First-principles data

r²SCAN+rVV10 run on CaHfBr6 [R-3] finished: density = 4.72 g/cm³, energy above competing phases = 21 meV/atom, cohesive energy = 4.05 eV/atom
r²SCAN+rVV10 run on rubidium germanium bromide [R-3c] finished: density = 4.10 g/cm³, cohesive energy = 3.03 eV/atom
r2SCAN meta-GGA run on Na2Nb4O11 [Cm] finished: density = 4.43 g/cm³, energy above competing phases = 32 meV/atom, cohesive energy = 6.26 eV/atom [measured: Na2Nb4O11 (C2/c): density 4.82 g/cm³ (X-ray density)]
rev-vdW-DF2 run on HfBH [R-3m] finished: density = 11.39 g/cm³, energy above competing phases = -1 meV/atom, states at Fermi level = 0.11 per eV per atom
r²SCAN+rVV10 run on YPtSi [Pnma] finished: density = 9.36 g/cm³, energy above competing phases = 8 meV/atom, cohesive energy = 6.38 eV/atom, states at Fermi level = 0.40 per eV per atom
DFT (PBEsol) run on CaPd2Al2 [I4/mmm] finished: density = 5.47 g/cm³, states at Fermi level = 0.45 per eV per atom
r2SCAN meta-GGA run on Mg2Zn3Si4As9 [P1], no spin finished: density = 4.24 g/cm³, cohesive energy = 3.21 eV/atom, states at Fermi level = 0.311 per eV per atom
r²SCAN+rVV10 run on CsHgSbSe3 [Cmc2_1] finished: density = 6.04 g/cm³, cohesive energy = 2.70 eV/atom
r²SCAN+rVV10 run on CuAg3Al8 [P4/mmm] finished: density = 5.34 g/cm³, energy above competing phases = 39 meV/atom, cohesive energy = 3.66 eV/atom, states at Fermi level = 0.32 per eV per atom
r2SCAN meta-GGA run on NaZr2CO2 [P-3m1] finished: density = 5.49 g/cm³, energy above competing phases = 1 meV/atom, cohesive energy = 6.54 eV/atom, states at Fermi level = 0.16 per eV per atom
r²SCAN+rVV10 run on Ca2MgSb2 [P-3m1] finished: density = 3.81 g/cm³, cohesive energy = 3.22 eV/atom
r²SCAN+rVV10 run on Ba2CaCu2AuO7 [Pmmm] finished: density = 7.08 g/cm³, energy above competing phases = 45 meV/atom, cohesive energy = 4.77 eV/atom, states at Fermi level = 0.23 per eV per atom